LAK + Boltzmann transport with a constant mean free path predicts that Ni<sub>12</sub>Y<sub>2</sub>As<sub>7</sub> in No. 174 (r2SCAN lattice parameters and atomic positions) (remark: the same calculation in r2SCAN missed its lab check; so anisotropic that a polycrystal's value can lie far from the mean) has an initial slope dρ_H/dB of the ordinary Hall resistivity for B ∥ a at 295 K (negative if electron-like) of 5.85 ×10⁻¹⁰ m³/C, an ordinary weak-field Hall coefficient at 295 K with the field along the c axis (negative for electron-like carriers) of 12.1 ×10⁻¹⁰ m³/C and a directional mean of the ordinary Hall coefficient for ω<sub>cτ</sub> ≪ 1 at 295 K (R<sub>H</sub> < 0 for electrons) of 7.92 ×10⁻¹⁰ m³/C.
r2SCAN gives an O vacancy next to an interstitial H atom (V<sub>O</sub>–H<sub>i</sub>) in zircon-type hafnium(IV) silicate (global-minimum configuration found for each charge state) (remark: not checked against measurements) a lowest diagonal component of the elastic dipole tensor in its principal axes, for charge state -3 and a Fermi level at the valence band edge (positive if it swells the crystal) of 1.7 eV, an intermediate principal value of the force dipole tensor (elastic dipole, positive for dilation of the crystal) in the -3 charge state, E<sub>F</sub> at the valence band top of 8.4 eV and a highest elastic dipole principal value for the defect with charge -3, Fermi level at the top of the valence band (expansion positive) of 14.1 eV.
optB88-vdW//rev-vdW-DF2 gives the reaction SiH2I2* → SiHI2* + H* on Si-terminated ZrSi2(021) (axes c < a < b) (remark: not checked against measurements) a reaction energy with each species adsorbed separately of -1.19 eV.
r2SCAN predicts that an O atom (bonded to 2 Ga; to 2 Ga and 1 Zn without the defect; 1.84 Å from the defect) at interstitial H (charge +1; as a hydroxyl; nearest metals In at 2.5 Å, In at 2.7 Å, Ga at 2.7 Å, Ga at 2.9 Å and In at 3.1 Å) in a-InGaZnO<sub>4</sub> (remark: such values missed their lab check; a learned potential made the glass) has a ¹⁷O QCC (C_Q) of -6.28 MHz and a quadrupole asymmetry parameter η of 0.50.
HSE06 predicts that a vacancy of P in zinc-blende GaP in F-43m (charge -2, spin 1/2, about C2 symmetry, nucleus: Ga with 3 P at 2.39 to 2.58 Å and 1 Ga at 2.73 Å, 3.25 Å from the atom with the most spin, mean of 2 alike) (remark: this charge is never the stable one) has a local spin population from Voronoi analysis of 0.070 electrons, a s-orbital spin population in the atom's PAW sphere of 0.022 electrons, an atomic p spin population ρ<sub>p</sub> (PAW sphere) of 0.015 electrons and a d-orbital spin population in the atom's PAW sphere of 0.008 electrons.
CCSD(T)//ωB97X-D3(BJ) gives the gas-phase dissociative ionization e⁻ + TeEtCl → TeCl + C2H5⁺ + 2 e⁻ (remark: not checked against measurements) an E<sub>th</sub> (thermochemical, 0 K) of 10.28 eV.
ωB97M-V//PBE0-D3(BJ) gives the gas-phase reaction Mo(iPrCp)2H2 → Mo(iPrCp)H2 + iPrCp (remark: not checked against measurements; unsure, as CCSD(T) disagrees; a ground state's spin is unsure) a DH_298 (bond dissociation enthalpy) of 483.8 kJ/mol, a ΔG<sub>r</sub> at 298 K and 1 bar of 404 kJ/mol, a ΔG<sub>r</sub> at 500 K and 1 bar of 349 kJ/mol and a ΔG<sub>r</sub> at 700 K and 1 bar of 293 kJ/mol.
PBEsol ΔSCF on r²SCAN+rVV10 geometries gives a surface Mo atom (bonded to H and 10 Mo; level with the adsorbate-free surface's top heavy atom; one of 2 alike) beside the adsorbed product of the step EtSH → SEt* + H* (EtSH dissociates at a bond to H) on bare Mo(110) (coverage 0.89 per nm²) (remark: its lab check passed, but had no case like this; the product may have lower forms) a Mo 3d5/2 binding energy (referenced to the Fermi level, calibrated to one measured line) of 227.72 eV and a Mo 3d5/2 BE shift from the substrate signal of -0.17 eV.
r2SCAN gives wurtzite-structure ZnO with 2.08% cation-site occupancy by silicon and 2.08% charge-compensating metal-site vacancies (zero external stress, random alloy modelled by one Zn<sub>46</sub>SiO<sub>48</sub> SQS) (remark: not checked against measurements) a static k value perpendicular to the c-axis at fixed strain of 9.03 and a static dielectric tensor component ε<sub>33</sub> at fixed strain of 9.97.
HSE06 predicts that an O vacancy (charge +1; the missing O was bonded to 2 In and 1 Ga; nearest metals Ga at 1.8 Å, In at 2.1 Å, In at 2.7 Å, In at 2.9 Å and In at 3.7 Å) in indium gallium oxide (amorphous, 3 In per 1 Ga) (remark: not checked against measurements; a learned potential made the glass) has an E(q) − [E(q+1) + E(q−1)]/2 (positive means charge state q is never stable) of 1.01 eV.
scalar-relativistic r²SCAN predicts that an isolated pair of neutral Cd atoms (lowest electronic state found, spin-unrestricted) has a mean-square total spin ⟨S²⟩ at a distance of 0.8 Å of 2.01, a mean-square total spin ⟨S²⟩ at a distance of 0.9 Å of 2.01, a mean-square total spin ⟨S²⟩ at a distance of 1 Å of 2.01, a mean-square total spin ⟨S²⟩ at a distance of 1.1 Å of 2.02, a mean-square total spin ⟨S²⟩ at a distance of 1.2 Å of 2.02 and a mean-square total spin ⟨S²⟩ at a distance of 1.3 Å of 2.01.
HSE06 gives Ir on Si's site in 4H-SiC in P63mc (in its lowest form at each charge) (remark: not checked against measurements) a CTL (0/-1) referenced to the valence band edge, cell volume changed hydrostatically by -1.5% of 2.376 eV, a CTL (0/-1) referenced to the valence band edge, cell volume changed hydrostatically by +1.5% of 2.336 eV, a (0/-1) charge transition level above the VBM at -2% biaxial strain in the (001) plane of 2.371 eV, a (0/-1) charge transition level above the VBM at +2% biaxial strain in the (001) plane of 2.147 eV, an ε(0/-1) − E<sub>VBM</sub> for the lowest-energy orientation under [100] uniaxial stress at -1% strain of 2.281 eV and an ε(0/-1) − E<sub>VBM</sub> for the lowest-energy orientation under [100] uniaxial stress at +1% strain of 2.261 eV.
r2SCAN predicts that O substituting for Rh in an off-center position in rhodium monosilicide in No. 62 (remark: not checked against measurements) has an E<sub>f</sub> − E<sub>f</sub>,min for O sites, Rh-rich limit bounded by zero native defect formation energy of 2.04 eV, an E<sub>f</sub> − E<sub>f</sub>,min for O sites, Si-rich limit bounded by zero native defect formation energy of 0.00 eV and a defect formation energy relative to the lowest-energy O site, with chemical potentials halfway between their extremes of 0.00 eV.
r2SCAN gives an interstitial H atom next to an O self-interstitial (H<sub>i</sub>–O<sub>i</sub>) in hexagonal lanthanum sesquioxide in No. 164 (defect charge -1, at the O position coordinated by 6 lanthanum atoms at 2.73 Å) an O Bader charge averaged over 2 atoms located 1.2 Å from the center of the defect of -1.38 e, a La Bader charge averaged over 4 atoms located 2.8 Å from the center of the defect of 2.09 e, a La Bader charge averaged over 2 atoms located 2.9 Å from the center of the defect of 2.08 e, an O Bader charge averaged over 4 atoms located 3.1 Å from the center of the defect of -1.37 e, an O Bader charge averaged over 2 atoms located 3.5 Å from the center of the defect of -1.34 e and a Bader atomic charge at a single O site (distance to defect centre: 4.1 Å) of -1.44 e.
ωB97M-V//ωB97X-D3(BJ) predicts that gaseous CoCl(NH3) (name: amminechlorocobalt) (remark: not checked against measurements; a ground state's spin is unsure) has an adiabatic electron affinity (AEA) of 0.22 eV.
ωB97X-D3(BJ) predicts that gaseous Ni(CH2CHCH2)(HCOO) has a dipole moment μ of 2.03 D.
HISS predicts that the N_O defect in a-In-Ga-O (In/Ga = 1/5) (on a threefold-coordinated O site with Ga (1.85, 1.86 Å) and In (2.18 Å) neighbors in the pristine host) (remark: a learned potential made the glass; not checked against measurements, and a related check on crystals missed; one site in one model) has an energy change on filling the oxygen vacancy from ½N<sub>2</sub> (charge 0 before and -1 after, Fermi level at the conduction band edge, negative if favourable) of -0.04 eV and an energy change on filling the oxygen vacancy from ½N<sub>2</sub> (charge +2 before and -1 after, Fermi level at the conduction band edge, negative if favourable) of -2.65 eV.
RPBE gives fcc Rh Σ9 (114)[1-10] symmetrical tilt grain boundary with Al impurity (one impurity atom per 1.23 nm²) (remark: the same calculation in r2SCAN missed its lab check) a minimum segregation energy over all sites, relative to a substitutional site in bulk Rh (negative if bound) of -0.16 eV.
harmonic transition-state theory on optB88-vdW//rev-vdW-DF2 predicts that CH<sub>3</sub>CH(CH)NC(CH<sub>3</sub>)O(ads) → CH<sub>3</sub>CH(C)NC(CH<sub>3</sub>)O(ads) + H(ads) on the Co(0001) surface (remark: the same calculation in rev-vdW-DF2 missed its lab check on barriers) has a log10 of the forward rate constant in s⁻¹ at 200 °C of 9.4, a log10 of the forward rate constant in s⁻¹ at 300 °C of 10.1, a log10 of the forward rate constant in s⁻¹ at 400 °C of 10.6 and a log₁₀(k_−1/s⁻¹), reverse step, per site with θ = 1 for each reacting adsorbate, T = 300 °C of 8.7.
r²SCAN+rVV10 predicts that a Cl atom (bonded to Hf of the surface) of reacted Si(nPr)Cl3 (split into C3H7Cl2Si (on O) and Cl (on Hf)) on amorphous HfO<sub>2</sub> with 6.7 OH groups/nm² (adsorbed at an areal density of 0.84/nm²) (remark: one small patch, and a learned potential made the glass; other products may be lower) has a d(Cl–Hf_surf) of 2.52 Å and a Δz above the uppermost heavy atom of the adsorbate-free surface of 0.8 Å.
r2SCAN gives Si substituting for Al at the Σ3 (112)[1-10] symmetric tilt grain boundary in IrAl with the CsCl structure (most stable solute configuration, Γ = 1/0.88 atoms/nm²) a nearest Ir neighbor distance of the Si solute of 2.51 Å, a nearest Al neighbor distance of the Si solute of 2.67 Å, a Bader charge on the Si solute atom of 1.07 e and a Voronoi atomic volume of segregated Si of 13.3 Å^3.
transition-state theory on r²SCAN+rVV10 predicts that the reaction Ru(CO)3(tmm·H)* + H2 → RuH(CO)3* + tmm·H2 on amorphous SiO2 with 4.1 OH per nm², carrying the product of O-H* + Ru(tmm)(CO)3 → O-Ru(CO)3(tmm·H)* (1.45 nm² cell, gas at 10 Pa) (remark: not checked against measurements; one patch of a glass that a learned potential made; the slab has a lower form) has an Arrhenius parameter E<sub>a</sub> for the rate constant from the adsorbed state at 250 °C of 1.16 eV, a log10 of the pre-exponential factor for the reaction from the adsorbed state in s⁻¹ at 250 °C of 11.9, a base-10 logarithm of the unimolecular rate constant from the adsorbed state in s⁻¹ at 250 °C of 0.8, a log10 of the backward rate constant (s⁻¹) at 250 °C of 5.6, an E<sub>a</sub> for desorption of the gaseous product (Arrhenius, 250 °C) of 0.43 eV and a log10 of the frequency factor for desorption of the gaseous product in s⁻¹ at 250 °C of 16.0.
ωB97M-V//ωB97X-D3(BJ) gives VOCl<sub>3</sub> + SiH<sub>2</sub> → VO(SiH<sub>2</sub>Cl)Cl<sub>2</sub> (insertion, gas phase) an Eckart tunneling coefficient of the highest-lying transition state at 100 °C of 1, an Eckart tunneling coefficient of the highest-lying transition state at 200 °C of 1, an Eckart tunneling coefficient of the highest-lying transition state at 300 °C of 1 and an Eckart tunneling coefficient of the highest-lying transition state at 400 °C of 1.
r²SCAN-D4/SMD//B3LYP-D4 with 12 explicit outer waters predicts that the aqueous equilibrium [Co(H2O)6]²⁺ + P2O7⁴⁻ ⇌ [Co(P2O7)(H2O)4]²⁻ + 2 H2O (ligand, in any protonation state: pyrophosphate) (remark: the same calculation in ωB97M-V/SMD missed its lab check; the method's mean absolute error on like measurements is 1.9 log units) has a log10 of the stability constant at 25 °C of 13.9.
PBEsol on rescaled r²SCAN geometries predicts that C<sub>i</sub> diffusion in cobalt monoaluminide in No. 221 (remark: not checked against measurements; run without spin, though r2SCAN would give the crystal moments) has a migration energy for three-dimensional diffusion excluding zero-point energy of 0.65 eV and a 3D diffusion barrier with r2SCAN zero-point correction of 0.62 eV.
rev-vdW-DF2//r²SCAN+rVV10 gives the reaction Sn(NH3)* + 4 F* → Sn vacancy + SnF4(NH3)(g) at a top Sn atom (originally bonded to 6 F) on SnF4(001) (1.65 nm² cell) (remark: not checked against measurements) an energy to desorb the etch product of 3.68 eV.
rev-vdW-DF2 gives pyridine/Pt(111), clean surface (molecular adsorption, coverage 0.94 nm⁻²) (remark: the same calculation in r2SCAN+rVV10 missed its lab check) an adsorption energy, negative when adsorption is favourable of -1.71 eV.
ωB97X-D3(BJ) gives the transition state of the gas-phase oxygen transfer CuCl + N2O → CuOCl + N2 (singlet-state reaction) (remark: spin-contaminated) a magnitude of the imaginary wavenumber of 707 cm⁻¹, a r_Cu–N (extra reactant–reactant bond) of 2.04 Å, an order of the additional copper-nitrogen bond between the two reacting species from Mayer analysis of 0.39, a Hirshfeld group charge Q of the atoms originating from the first reactant of 0.18 e and a magnitude of the net spin population on the first reactant's atoms of 0.56.
PBE0-D3(BJ)//ωB97M-V predicts that the gas-phase reaction SiCl3OH → SiCl2O + HCl (remark: the same calculation in ωB97M-V missed its lab check on main-group barriers; the saddle lies below the separated products) has an activation enthalpy ΔH‡ at 298 K, one step of 248.0 kJ/mol.
PBEsol predicts that AgCd in Pm-3m (r2SCAN structure) (remark: the lattice has imaginary phonons at 295 K in one or more functionals) has a v<sub>F</sub> (Fermi-surface average) of 15.3 ×10⁵ m/s.
HISS gives a vacancy of Zr in HfZrO4 in Pc (net spin 1 μB at charge -1 and 0 μB at charge -2) (remark: such values missed their lab check) a full width at half maximum of the emission band at 0 K for electron capture at charge -1 of 0.65 eV.
transition-state theory on r²SCAN+rVV10 predicts that the reaction Hf(MeCp)2Me(OMe) → C14H19HfO* + H* (by C-H scission; Hf(MeCp)2Me(OMe) = methoxo(methyl)bis(methylcyclopentadienyl)hafnium) at a full inhibitor layer of pyridine (bound by pyridine → C5H4N* + ½ H2; 4.7 per nm²), less one molecule per cell, on bare W(110) (1.48 nm² cell, gas at 10 Pa) (remark: not checked against measurements; a product has no bond to the surface, and might desorb; assumes that the H is carried off; the reference layer relaxed to a lower form; with estimated vibrations) has a log10 of the net turnover frequency in s⁻¹ at 150 °C, neglecting competing reactions of -7.6, a log10 of the net turnover frequency in s⁻¹ at 250 °C, neglecting competing reactions of -7.0 and a log10 of the net turnover frequency in s⁻¹ at 350 °C, neglecting competing reactions of -6.5.